Calculated properties

At the B3LYP-D4/C-PCM with 12 explicit outer waters level, [TeO(C2O4)(OH)3]⁻ in aqueous solution (octahedral, singlet, ligand bound by 2 carboxyl O; ligand, in any protonation state: oxalate) shows a mean Te–O_carboxyl distance of 2.106 angstrom, a mean Te–O(oxido) bond length of 1.857 angstrom, a mean Te–OH bond distance of 1.951 angstrom, a number of hydrogen bonds donated to outer-sphere water molecules of 3 and a number of solute–outer water hydrogen bonds with the solute as acceptor of 6.